When Al2CaO6Sn (R32) (at p = 5 GPa) is calculated with DFT (r2SCAN), the calculated smallest direct gap is 1.796 eV.

When PtS8Sn3 (R-3m) is calculated with DFT-PBEsol, the lowest optical phonon at the zone centre (negative if imaginary) is 65.55 cm⁻¹.